{"compound": "aluminum nitride", "system": "substitutional Ir impurity at the Al site (Ir_{Al}), charge 0, spin 1, about C3v symmetry, nucleus: N with 3 Al at 1.90 Å and 1 Ir at 2.06 Å, 2.06 Å from the atom with the most spin", "method": "PBEsol on HSE06 geometries", "¹⁴N isotropic hyperfine coupling constant [MHz]": -0.42, "¹⁴N dipolar HFCC A_dip (A∥ = A_iso + 2A_dip) [MHz]": -0.61, "¹⁴N nuclear quadrupole coupling constant [MHz]": 3.12, "∫(ρ↑ − ρ↓) dV over the atom's Voronoi cell [electrons]": 0.045}